hybrid DFT (HSE06) run on Cd2AlTaO6 (R-3) finished: theoretical bandgap = 3.96 eV
hybrid DFT (HSE06) run on triclinic Mg8Hg3MoTe12 (P1, no. 1) finished: theoretical bandgap = 1.27 eV
hybrid DFT (HSE06) run on rhombohedral La3As5O12 (R3, no. 146) finished: theoretical bandgap = 4.69 eV
DFT (r2SCAN) run on monoclinic CsLi2Al3O6 (P21/m, no. 11), nonmagnetic calculation finished: theoretical bandgap = 1.70 eV
HSE06 with spin-orbit coupling run on SrCd2As2 (P63/mmc) finished: theoretical bandgap = 0.43 eV
an optimally tuned hybrid with spin-orbit coupling run on rhombohedral SrLaAlGeO6 (R3, no. 146) finished: theoretical bandgap = 6.12 eV
hybrid DFT (HSE06) run on monoclinic EuBO3 (P21/c, no. 14) finished: theoretical bandgap = 3.20 eV
hybrid DFT (HSE06) run on tetragonal K4Au2Se (I4/mmm, no. 139) finished: theoretical bandgap = 1.51 eV
hybrid DFT (HSE06) run on rhombohedral Fr3K2CuSb2 (R-3m, no. 166) finished: theoretical bandgap = 1.44 eV
hybrid DFT (HSE06) run on trigonal Cr2HfO8 (P-3m1, no. 164) finished: theoretical bandgap = 3.41 eV
hybrid DFT (HSE06) run on LuScAl2O6 (P21/m) finished: theoretical bandgap = 6.80 eV
hybrid DFT (HSE06) run on YCrF6 (R-3) finished: theoretical bandgap = 6.04 eV
vdW-DF-cx run on YTe3 (Cmcm) finished: theoretical bandgap = 0.00 eV
hybrid DFT (HSE06) run on TlCu9MgMnSb4S13 (C2) finished: theoretical bandgap = 1.76 eV
DFT (r2SCAN) run on trigonal YCu2InO4 (P-3m1, no. 164) finished: theoretical bandgap = 0.91 eV
hybrid DFT (HSE06) run on triclinic BC18OF15 (P-1, no. 2) finished: theoretical bandgap = 4.17 eV
DFT (r2SCAN) run on orthorhombic MgNiSi (Pnma, no. 62) finished: theoretical bandgap = 0.00 eV
r²SCAN+rVV10 run on tetragonal Hg2GaSn (I-42d, no. 122) finished: theoretical bandgap = 0.00 eV
hybrid DFT (HSE06) run on hexagonal WTeSe (P63mc, no. 186) finished: theoretical bandgap = 1.44 eV
hybrid DFT (HSE06) run on triclinic GdIn17As6Se36 (P1, no. 1) finished: theoretical bandgap = 1.40 eV
evGW0 run on orthorhombic ZnSc4Hf(AsO4)6 (Imm2, no. 44) finished: theoretical bandgap = 6.96 eV
hybrid DFT (HSE06) run on tetragonal Ti4MoSe4 (I4/m, no. 87) finished: theoretical bandgap = 0.00 eV
DFT (r2SCAN) run on cubic HgSi2O4 (F-43m, no. 216) finished: theoretical bandgap = 4.20 eV
DFT (r2SCAN) run on MnP-type NiGe finished: theoretical bandgap = 0.00 eV